Simulation summary

Task: estimate the LDA on r²SCAN+rVV10 geometries result for an antipolar Pbca Hf0.5Zr0.5O2 (001) slab in vacuum (6 cation layers) (hkl referred to a 10.0×5.2×5.1 Å cell, Hf/Zr alternating planes, clean surfaces, 2 Y substituting Hf and 1 O vacancy per 53 Å², dopants in cation layer 2) (remark: the same calculation in r2SCAN+rVV10 missed its lab check; includes a lasting rearrangement of the host; includes a rearrangement of a face with the dopants in the middle).
Answer: segregation energy from the film's middle (negative if favorable) -0.607 eV per Y